DFT results

* zinc oxide (ZnO), Mn(Zn) center, neutral charge state, spin moment 5 μ_B, orientationally averaged: HSE06 (partly with r2SCAN force constants) + T-matrix and Boltzmann transport (remark: the same calculation in r2SCAN missed its lab check; leaves out scattering by the defect's spin or reorientation) concentration of defects at which the phonon thermal conductivity at 300 K falls by 10% 4e+20 cm^-3